CCHCHCHCCHCHC on Rh(111) with 6.0 preadsorbed O atoms per nm², 1.01 nm² surface supercell; rev-vdW-DF2 (remark: the layer rearranges into a higher form than its reference, and a lower one may exist); minimum adsorbate–surface C–Rh distance: 1.95 angstrom; d_max(C-C) within the adsorbate: 1.50 angstrom